C_i near the SiO2/4H-SiC interface, polar (0001) and (000-1) faces, 3.3 Å into the amorphous SiO2 from interface 1, the Si face, (0001), of 4H-SiC against SiO2, bonded to 1 O + 1 Si at charge +2, bonded to 1 O + 2 Si at charge -2 | HISS (remark: one site in one model; shallow levels aren't counted; includes a wider rearrangement of the stack) | stable charge state at the VBM of 4H-SiC 2 e | defect charge state with the Fermi level at the conduction band edge of 4H-SiC -1 e